{"formula": "bare molybdenum(110)", "case": "reaction Mo(NMe2)4 → Mo(NMe2)3* + NMe2* (Mo(NMe2)4 = tetrakis(dimethylamido)molybdenum) at a full inhibitor layer of acetic acid (bound by AcOH → C2H3O* + O* + ½ H2; 3.9 per nm²), A = 1.54 nm² per cell", "xc": "optB88-vdW//r²SCAN+rVV10", "remark": "not checked against measurements; the inhibitors move aside, over an unknown barrier", "energy of the adsorbed products relative to the separated reactants [eV]": -0.40}
{"formula": "ZrSiO4", "sg": "I41/amd", "case": "La on Si's site", "xc": "r²SCAN with HSE06 band edges + a polaron self-interaction correction", "remark": "less sure for a partly filled d or f shell; a charge may not be stable; the host's gap may be too narrow; this method missed its lab check", "transition level ε(0/-) measured from the VBM [eV]": 2.18, "transition level ε(0/-) measured down from the CBM [eV]": 4.27}
{"formula": "gaseous Al(CH2tBu)Cl2", "case": "name: dichloro(neopentyl)aluminium", "xc": "binary-encounter-Bethe (BEB) theory on Hartree-Fock orbitals with an ωB97M-V threshold", "remark": "not checked against measurements", "maximum total electron-impact ionization cross section [Å²]": 21.4, "electron energy at which the ionization cross section peaks [eV]": 72}
{"formula": "gas-phase reaction TiCl3(NHiPr) → TiCl3(NH2) + propene", "xc": "r²SCAN-D4//PBE0-D3(BJ)", "remark": "not checked against measurements", "reaction enthalpy ΔH_r at T = 298 K [kJ mol⁻¹]": 88.8}
{"formula": "gas-phase dissociative electron attachment e⁻ + Hhfac → CF3C(OH)CC(O)CF3⁻ + H", "case": "parent molecule: hexafluoroacetylacetone (enol)", "xc": "ωB97M-V//ωB97X-D3(BJ)", "remark": "not checked against measurements", "thermochemical onset at 0 K [eV]": 1.75}
{"formula": "intermediate in the aqueous oxidation of the Si-Si bond of Si(OSiH3)2(SiH3)-SiH3 (a cluster model of silicon under its native oxide) by H2O2", "case": "3 further explicit waters, etchant at 1 mol/L, multistep oxidation; at this point: adduct", "xc": "B3LYP-D4/C-PCM", "distance between the central Si and the leaving Si [Å]": 2.361}
{"formula": "isolated Ni⁰–Sr⁰ atom pair", "case": "most stable electronic state found, E = 0 for the dissociated atoms", "xc": "scalar-relativistic Hartree-Fock", "remark": "not checked against measurements", "interatomic potential energy U(r) at r = 1.2 Å [eV]": 44.87, "interatomic potential energy U(r) at r = 1.3 Å [eV]": 29.67, "interatomic potential energy U(r) at r = 1.4 Å [eV]": 20.18, "interatomic potential energy U(r) at r = 1.5 Å [eV]": 14.33, "interatomic potential energy U(r) at r = 1.6 Å [eV]": 10.78, "interatomic potential energy U(r) at r = 1.8 Å [eV]": 7.242}
{"formula": "gaseous InCl2(dmae)", "case": "name: dichloro(2-dimethylaminoethoxo)indium", "xc": "binary-encounter-Bethe (BEB) theory on Hartree-Fock orbitals with an ωB97M-V threshold", "remark": "not checked against measurements", "70 eV total electron ionisation (EI) cross-section [Å²]": 22.3, "100 eV total electron ionisation (EI) cross-section [Å²]": 22.1, "200 eV total electron ionisation (EI) cross-section [Å²]": 18.1, "500 eV total electron ionisation (EI) cross-section [Å²]": 10.9, "1000 eV total electron ionisation (EI) cross-section [Å²]": 6.69}
{"formula": "amorphous InGaZnO4 (cooled at 270 K/ps)", "case": "O atom (bonded to 1 In, 1 Ga and 1 Zn; 1.53 Å from the defect) at interstitial H (charge +1; as a hydroxyl; nearest metals In at 2.4 Å, In at 2.6 Å, Zn at 2.8 Å, Zn at 2.8 Å and Ga at 2.8 Å)", "xc": "r²SCAN", "remark": "not checked against measurements; a learned potential made the glass; without the cell's charged background, about 0.2 eV higher per unit of positive charge; with the core hole its sign may differ", "initial-state chemical shift of the O 1s binding energy from its mean in the defect-free film [eV]": -0.15, "change in the atom's initial-state O 1s binding energy on introducing the defect [eV]": 0.36}
{"formula": "*CH3OH → *CH2OH + *H over Co(0001)", "xc": "harmonic transition-state theory on optB88-vdW//rev-vdW-DF2", "remark": "the same calculation in rev-vdW-DF2 missed its lab check on barriers", "lg(k_fwd/s⁻¹) at 200 °C": 3.3, "lg(k_fwd/s⁻¹) at 300 °C": 4.8, "lg(k_fwd/s⁻¹) at 400 °C": 5.9, "log10 k_b (s⁻¹ per site, unit coverages) at 300 °C": 6.1, "common logarithm of the reaction probability per molecule striking the surface from the gas at 300 °C": -6.2}
{"formula": "rupture of the Si–Ge bond of SiH2(GeH3)-GeH3 (a molecular model of SiGe) by F⁻-assisted water attack in aqueous medium", "case": "reactants plus 3 explicit H2O, etchant conc. 1 M, direct non-adduct route", "xc": "r²SCAN-D4/SMD//B3LYP-D4", "remark": "this method missed its lab check", "Gibbs free energy of the reactant complex relative to the separated reactants at 25 °C [kJ mol⁻¹]": 29.5, "intermediate free energy referenced to the free reactants (bond broken, entering group bonded to the centre, 25 °C) [kJ mol⁻¹]": 67.4, "ΔG of TS2 vs. separated reactants (H transfer, 25 °C) [kJ mol⁻¹]": 71.1, "ΔG of the product complex vs. separated reactants (25 °C) [kJ mol⁻¹]": -28.8}
{"formula": "YCl2⁺ formation from gas-phase YCl3 (e⁻ + YCl3 → YCl2⁺ + Cl + 2e⁻)", "xc": "CCSD(T)//ωB97X-D3(BJ)", "remark": "not checked against measurements", "thermochemical onset at 0 K [eV]": 11.94}
{"formula": "reaction SiH* → H* + Si* on Si-terminated hexagonal MoSi2(10-11)", "xc": "rev-vdW-DF2", "Si-H separation at the saddle point for the dissociating bond [Å]": 1.64, "ν_imag of the transition state (magnitude, slab frozen) [1/cm]": 442, "net Bader charge of the adsorbate at the transition state [e]": -0.18, "ΔE_ZPE‡ for the forward reaction [eV]": -0.06}
{"formula": "amorphous Si3N4 surface with 4.3 NH2 nm⁻² and 4.3 NH nm⁻²", "case": "reaction N-H* + MoCl5 → N-MoCl4* + HCl at a full inhibitor layer of acetic acid (bound by AcOH + NH2* → C2H3O2* + NH3; 4.3 per nm²), less one molecule per cell,, A = 1.16 nm² per cell", "xc": "r²SCAN+rVV10", "remark": "not checked against measurements; its edge-sharing tetrahedra may be unusually reactive; one patch of a glass that a learned potential made; the slab has a lower form", "ΔE, separated reactants → separated products [eV]": -0.57}
{"formula": "the gas-phase reaction GaH2(OH) → GaH + H2O", "xc": "ωB97M-V//PBE0-D3(BJ)", "remark": "not checked against measurements", "ΔH‡ (298 K), one step [kJ mol⁻¹]": 242.5, "Gibbs free energy of activation at 298 K and 1 bar (one step) [kJ mol⁻¹]": 239, "Gibbs free energy of activation at 500 K and 1 bar (one step) [kJ mol⁻¹]": 237, "Gibbs free energy of activation at 700 K and 1 bar (one step) [kJ mol⁻¹]": 236}
{"formula": "O_3≡Si• defect near the interface of SiO2 on the polar faces of 4H-SiC", "case": "4.6 Å into the amorphous SiO2 from interface 1, the Si face, (0001), of 4H-SiC against SiO2, total charge 0, reaction: Si-H + NH3 → Si-NH2 + H2", "xc": "RPBE", "remark": "one path at one site in one model; an end point may not be fully relaxed; not checked against measurements", "transition-state energy E_TS referenced to the isolated neutral passivated dangling bond and NH3(g) [eV]": 2.46, "energy of the reaction end point, taking the isolated charge-neutral passivated site plus NH3(g) as zero [eV]": 0.13}